* Mn-Ni-Al compound MnNiAl (P4/nmm): GGA-PBEsol elastic constant C33 250.5 GPa, elastic constant C44 154.8 GPa, ν_H 0.283, isotropic aggregate V_P 7.028 km s⁻¹, S-wave velocity of the polycrystalline material 3.865 km s⁻¹, elastic-constant Debye temperature T_D 572.3 K